Crystal	Symmetry	Method	Calculated direct gap E$_g$,dir [eV]
CdCu2SiSe4	I-42m	BEEF-vdW	0.278